Crystal	Case	Method	Remark	Anharmonic frequency (Morse estimate) [cm^-1]
(101) surface of α-cristobalite SiO₂ with 4.9 Q³ silanols/nm²	band of the O-H stretch of weakly hydrogen-bonded OH bonded to Hf and Si (one mode per cell) at the reacting site after the step O-HfCl3* + MeOH → O-HfCl2(OMe)* + HCl (earlier: HfCl4 binds at O-H and loses Cl as HCl), in-plane cell area of 1.6 nm²	r²SCAN+rVV10	such values missed their lab check in r2SCAN+rVV10; the product may have lower forms; rough for a hydrogen-bonded group	3442
β-Si₃N₄(0001) with NH₂ and NH coverages of 6.0 and 6.0 nm⁻²	band of the N-H stretch of weakly hydrogen-bonded NH bonded to Hf and Si (one mode per cell) at the reacting site after the step N-Hf(NH2)(NEtMe)2* + NH3 → N-Hf(NH2)2(NEtMe)* + HNEtMe (earlier: Hf(NEtMe)4 binds at N-H and loses NEtMe as HNEtMe, then NH3 replaces the grafted group's NEtMe with NH2, releasing HNEtMe), in-plane cell area of 1.5 nm²	r²SCAN+rVV10	such values missed their lab check in r2SCAN+rVV10; the product may have lower forms; rough for a hydrogen-bonded group	3363